{"compound": "NiWO4", "space_group": "P-1", "method": "derived from displacements and Berry phases for the dielectric response (r2SCAN+U)", "lowest IR-active phonon frequency [cm-1]": 136}